* B4 zinc oxide, H interstitial paired with Li on the Zn site, charge 0, C3v symmetry, local vibrational mode: the 3rd highest of 5, shared by the defect's Li and H, 2-fold degenerate: RPBE at r²SCAN's lattice (remark: its lab check passed, but had no case like this; may lie within the host's longitudinal optical band) harmonic vibrational frequency 624 1/cm